First-principles data

1. the reaction SiH3Cl* → SiH3* + Cl* on Si-terminated Mo3Si(110) precovered with 5.9 I per nm², 1.35 nm² cell: harmonic transition-state theory on r2SCAN+rVV10//rev-vdW-DF2 (remark: the same calculation in rev-vdW-DF2 missed its lab check on clean surfaces' barriers; an adsorbed state may be short-lived) log₁₀(k_−1/s⁻¹), reverse step, per site with θ = 1 for each reacting adsorbate, T = 300 °C 9.5